[r²SCAN+rVV10] ordered Mg0.5Zn0.5Se (#160): E_f = -1.12 eV per atom
[r²SCAN+rVV10] ScI3 (R-3): E_f = -1.44 eV per atom [lab value: formation enthalpy = -552 kJ/mol (FeCl3 type, 298 K)]
[r²SCAN+U] AgFeV2O7 (#2): E_f = -1.93 eV per atom
[r²SCAN] inverse spinel MgGa2O4 (#74): E_f = -2.39 eV per atom
[r²SCAN] Cu2CdGeTe2S2 (#5): E_f = -0.34 eV per atom
[r²SCAN+rVV10] CsSnSe3 (#2): E_f = -0.82 eV per atom
[r²SCAN+U] ZnNi4O8 (R-3m): E_f = -0.95 eV per atom
[r²SCAN] KMgCl3 (#127): E_f = -2.21 eV per atom
[r²SCAN] ε-NbN: E_f = -1.09 eV per atom [lab value: NbN (hexagonal): formation enthalpy = -56.8 kcal/mol, or -1.23 eV/atom]
[r²SCAN] La3BiO6 (#148): E_f = -3.05 eV per atom
[r²SCAN+U] pyrochlore Er2Mn2O7: E_f = -2.95 eV per atom
[r²SCAN] YBi3O6 (R-3): E_f = -1.86 eV per atom
[r²SCAN] BaSr2F6 (I4/mmm): E_f = -4.21 eV per atom
[r²SCAN] SnNb3S6 (#182): E_f = -1.18 eV per atom
[r²SCAN] Zr4C3N (Pm-3m): E_f = -1.28 eV per atom
[r²SCAN] cubic RbCdF3 (Pm-3m): E_f = -2.71 eV per atom